{"formula": "a-InGaZnO₄", "case": "Ga atom (neighbours O at 1.84, 1.85 and 1.87 Å; H at 1.59 Å; nearest metal Zn at 2.69 Å; 1.59 Å from the defect) at an O vacancy holding two H (charge 0; as two H on metals; the missing O was bonded to 1 In, 1 Ga and 1 Zn; nearest metals Ga at 1.9 Å, Zn at 2.3 Å, In at 2.5 Å, Ga at 2.8 Å and Ga at 3.1 Å)", "xc": "LAK ΔSCF on r2SCAN geometries", "remark": "not checked against measurements; a learned potential made the glass; includes a lasting rearrangement of the glass", "XPS chemical shift ΔEb of the Ga 2p level relative to its mean in the defect-free film [eV]": -0.11}